Calculated properties

1. Ti3V2C5 (C2/m): HSEsol volume 9.2 Å³ per atom
2. Zr2TaGe2 (P4/mbm), (100)-oriented surface, 3.5 Å thick film: r2SCAN meta-GGA density of states within about 0.2 eV of the Fermi level 1.249 states/eV per atom
3. HfZr4Se10 (C2/m), atomically thin sheet, layer number N = 1: r²SCAN+D3(BJ) (remark: doubtful) mean electron effective mass 0.41 electron masses
4. CaCu2O3 (Pmmn), Ge substituting for O (3-fold site), 1 in 24: HSE06 hybrid DFT (remark: doubtful: the cell isn't fully relaxed) density of states within about 0.4 eV of the Fermi level 0.047 states/eV per atom